When a Zn atom (bonded to 4 O; 3.56 Å from the defect) at an O vacancy holding two H (charge +2; as one H on metal and a hydroxyl; the missing O was bonded to 3 Ga; nearest metals Ga at 1.8 Å, Ga at 1.9 Å, Ga at 2.2 Å, Ga at 3.4 Å and Ga at 3.7 Å) in a-GaZnO (Ga:Zn = 5:1) is calculated with r2SCAN (remark: such values missed their lab check; a learned potential made the glass), the quadrupole coupling C_Q of ⁶⁷Zn is 32.1 MHz and the field-gradient asymmetry η is 0.33.

When a Zn atom (neighbours O at 1.89, 1.96 and 1.97 Å; H at 1.74 Å; nearest metal Zn at 2.96 Å; 1.74 Å from the defect) at an O vacancy holding one H (charge +1; as H on metal; the missing O was bonded to 2 In and 2 Zn; nearest metals In at 1.9 Å, Zn at 1.9 Å, In at 2.4 Å, Zn at 2.4 Å and Zn at 3.7 Å) in amorphous multicomponent oxide with In, Ga and Zn cations in a mole ratio of 2:1:3 is calculated with HSE06 on r²SCAN geometries (remark: such values missed their lab check; a learned potential made the glass), the quadrupole coupling C_Q of ⁶⁷Zn is 24.9 MHz and the field-gradient asymmetry η is 0.76.

We ran r²SCAN with semicore states on a Zn atom (bonded to 4 O at 1.96 to 2.04 Å) in amorphous multicomponent oxide with In, Ga and Zn cations in a mole ratio of 2:1:2 (sample 3, generated by quenching, no defect introduced) (remark: such values missed their lab check; a learned potential made the glass) and found that its quadrupole coupling C_Q of ⁶⁷Zn is 11.3 MHz.

When a Zn atom (bonded to 4 O; 2.50 Å from the defect) at interstitial H (charge -1; as a hydroxyl; nearest metals Zn at 2.5 Å, Zn at 2.5 Å, In at 2.6 Å, Ga at 2.7 Å and Ga at 2.9 Å) in low-density non-crystalline InGaZnO4 (mass density 5.53 g/cm³) is calculated with r2SCAN (remark: such values missed their lab check; a learned potential made the glass; metals trap two of the electrons, and in HSE06 such forms are almost never as stable as charge +1), the quadrupole coupling C_Q of ⁶⁷Zn is -14.8 MHz and the field-gradient asymmetry η is 0.43.

When a Zn atom (bonded to 4 O; 2.56 Å from the defect) at interstitial H (charge +1; as a hydroxyl; nearest metals Ga at 2.4 Å, Zn at 2.5 Å, Zn at 2.5 Å, Zn at 2.6 Å and Zn at 2.8 Å) in a-GaZnO (Ga:Zn = 1:2) is calculated with r2SCAN (remark: such values missed their lab check; a learned potential made the glass; includes a lasting rearrangement of the glass), the quadrupole coupling C_Q of ⁶⁷Zn is 19.5 MHz and the field-gradient asymmetry η is 0.72.

When a Zn atom (bonded to 4 O; to 5 O without the defect; 2.47 Å from the defect) at an O vacancy holding one H (charge +1; as H on metal; the missing O was bonded to 2 Ga and 2 Zn; nearest metals Ga at 1.9 Å, Zn at 2.1 Å, Zn at 2.5 Å, Ga at 3.0 Å and Zn at 3.1 Å) in amorphous multicomponent oxide with In, Ga and Zn cations in a mole ratio of 1:3:6 is calculated with LAK on r²SCAN geometries (remark: such values missed their lab check; a learned potential made the glass), the quadrupole coupling C_Q of ⁶⁷Zn is 42.3 MHz.

We ran LAK on r²SCAN geometries on a Zn atom (bonded to 3 O and 1 H; to 3 O without the defect; 1.75 Å from the defect) at an O vacancy holding one H (charge -1; as H on metal; the missing O was bonded to 4 Zn; nearest metals Zn at 1.4 Å, Zn at 1.6 Å, Zn at 1.8 Å, Zn at 2.2 Å and Zn at 3.6 Å) in a-GaZnO (Ga:Zn = 1:5) (remark: such values missed their lab check; a learned potential made the glass; metals trap two of the electrons, and in HSE06 such forms are almost never as stable as charge +1) and found that its quadrupole coupling C_Q of ⁶⁷Zn is 26.5 MHz.

When a Zn atom (bonded to 4 O at 1.90 to 1.94 Å) in amorphous In-Ga-Zn oxide (In:Ga:Zn = 3:1:2) (defect-free, quenched sample 5) is calculated with HSE06 on r²SCAN geometries (remark: such values missed their lab check; a learned potential made the glass), the quadrupole coupling C_Q of ⁶⁷Zn is 13.6 MHz.

When a Zn atom (bonded to 4 O at 1.91 to 2.09 Å) in amorphous In-Ga-Zn oxide (In:Ga:Zn = 1:1:2) (defect-free, quenched sample 2) is calculated with HSE06 on r²SCAN geometries (remark: such values missed their lab check; a learned potential made the glass; the sign means little, as η is near 1), the quadrupole coupling C_Q of ⁶⁷Zn is 29.3 MHz.

When a Zn atom (with a share of the trapped electrons; neighbours O at 1.92, 1.98 and 2.05 Å; nearest metal In at 2.58 Å; 2.47 Å from the defect) at interstitial H (charge -1; as a hydroxyl; nearest metals Zn at 2.4 Å, Zn at 2.5 Å, Ga at 2.5 Å, Ga at 2.8 Å and In at 3.2 Å) in amorphous multicomponent oxide with In, Ga and Zn cations in a mole ratio of 1:1:4 is calculated with LAK on r²SCAN geometries (remark: such values missed their lab check; a learned potential made the glass; it may ionize in a larger cell; metals trap two of the electrons, and in HSE06 such forms are almost never as stable as charge +1; includes a lasting rearrangement of the glass), the quadrupole coupling C_Q of ⁶⁷Zn is 15.1 MHz and the field-gradient asymmetry η is 0.62.

When a Zn atom (bonded to 4 O at 1.89 to 2.08 Å) in a-InZnO (In:Zn = 1:3) (sample 2, generated by quenching, no defect introduced) is calculated with r²SCAN with semicore states (remark: such values missed their lab check; a learned potential made the glass), the quadrupole coupling C_Q of ⁶⁷Zn is -26.2 MHz.

We ran HSE06 on r²SCAN geometries on a Zn atom (bonded to 4 O; to 5 O without the defect; 2.92 Å from the defect) at interstitial H (charge -1; as H on metal; nearest metals Ga at 1.6 Å, Ga at 2.4 Å, Zn at 2.4 Å, Ga at 2.8 Å and Zn at 2.9 Å) in amorphous In-Ga-Zn oxide (In:Ga:Zn = 1:3:2) (remark: such values missed their lab check; a learned potential made the glass; usually not the lowest form at this charge; includes a lasting rearrangement of the glass) and found that its quadrupole coupling C_Q of ⁶⁷Zn is 31.5 MHz.

We ran HSE06 on r²SCAN geometries on a Zn atom (bonded to 5 O; 2.30 Å from the defect) at interstitial H (charge +1; as a hydroxyl; nearest metals Zn at 2.3 Å, In at 2.6 Å, In at 2.7 Å, In at 2.8 Å and In at 2.9 Å) in amorphous multicomponent oxide with In, Ga and Zn cations in a mole ratio of 5:1:3 (remark: such values missed their lab check; a learned potential made the glass) and found that its quadrupole coupling C_Q of ⁶⁷Zn is 17.7 MHz.

We ran r2SCAN on a Zn atom (bonded to 4 O and 1 H; to 4 O without the defect; 2.05 Å from the defect) at interstitial H (charge -1; as H on metal; nearest metals Ga at 1.6 Å, Zn at 2.1 Å, Ga at 2.7 Å, Ga at 3.1 Å and Ga at 3.2 Å) in amorphous multicomponent oxide with In, Ga and Zn cations in a mole ratio of 1:2:1 (remark: such values missed their lab check; a learned potential made the glass; usually not the lowest form at this charge; includes a lasting rearrangement of the glass) and found that its quadrupole coupling C_Q of ⁶⁷Zn is 30.0 MHz and its field-gradient asymmetry η is 0.46.

When a Zn atom (bonded to 4 O; to 3 O without the defect; 3.13 Å from the defect) at an O vacancy holding two H (charge 0; as two H on metals; the missing O was bonded to 3 In and 1 Zn; nearest metals In at 2.0 Å, In at 2.2 Å, In at 2.3 Å, Zn at 3.1 Å and Ga at 3.6 Å) in amorphous In-Ga-Zn oxide (In:Ga:Zn = 2:1:1) is calculated with HSE06 on r²SCAN geometries (remark: such values missed their lab check; a learned potential made the glass; the sign means little, as η is near 1), the quadrupole coupling C_Q of ⁶⁷Zn is 20.0 MHz.